DFT results

* tetragonal (P42/nmc) Hf0.5Zr0.5O2:Gd,F with Gd at a cation-site fraction of 3.12% and F at an anion-site fraction of 1.56%, σ = 0, single SQS configuration, Zr16Hf15GdO63F: HSE06 on r²SCAN+rVV10 geometries (remark: not checked against measurements; 4f levels left out) highest occupied energy level vs. that of the polar Pca2_1 polymorph, aligned on the anions -0.14 eV, conduction band minimum relative to that of the polar Pca21 phase (aligned at the anions) 0.06 eV
* antipolar orthorhombic ZrO2 (space group Pbca) in which lanthanum and germanium substitute for 12.5% and 6.25% of the cations, respectively, and 3.12% of the oxygen sites are left empty to compensate, σ = 0, single SQS configuration, Zr26La4Ge2O62: HSE06 on r²SCAN+rVV10 geometries (remark: not checked against measurements; the polar phase is strongly distorted; a more distorted form of the stress-free polar phase is lower; the antipolar phase is strongly distorted) highest occupied energy level vs. that of the polar Pca2_1 polymorph, aligned on the anions 0.02 eV, conduction band minimum relative to that of the polar Pca21 phase (aligned at the anions) 0.10 eV
* antipolar orthorhombic Pbca ZrO2 with a dysprosium cation fraction of 18.8% and a compensating oxygen-vacancy concentration of 4.69% of O sites, σ = 0, single SQS configuration, Zr26Dy6O61: HSE06 on r²SCAN+rVV10 geometries (remark: not checked against measurements; the polar phase is strongly distorted; a more distorted form of the stress-free polar phase is lower; the antipolar phase is strongly distorted; a more distorted form of the stress-free antipolar phase is lower; 4f levels left out) highest occupied energy level vs. that of the polar Pca2_1 polymorph, aligned on the anions -0.01 eV, conduction band minimum relative to that of the polar Pca21 phase (aligned at the anions) -0.04 eV
* Si-doped antipolar orthorhombic Pbca HfO2 with 3.12% of the cation sites occupied by Si, σ = 0, single SQS configuration, Hf31SiO64: HSE06 on r²SCAN+rVV10 geometries (remark: not checked against measurements) highest occupied energy level vs. that of the polar Pca2_1 polymorph, aligned on the anions 0.09 eV, conduction band minimum relative to that of the polar Pca21 phase (aligned at the anions) -0.33 eV